{"compound": "trisilicon tetranitride", "system": "N primary knock-on atom (PKA), β-Si3N4 lattice, site on a triad axis, 3-fold coordinated by Si, cell size 182 atoms, temperature 0 K, knock-on ca. 3° off a neighbour-to-site bond vector, aimed 58° off a bonded neighbour, inclined 92° to the c direction, N atom at a lateral offset of 1.2 Å and a forward distance of 2.5 Å, one event with 17.2 eV transferred to the struck atom", "method": "DFT-r2SCAN", "remark": "not checked against measurements", "stored energy of the relaxed damage [eV]": 8.47}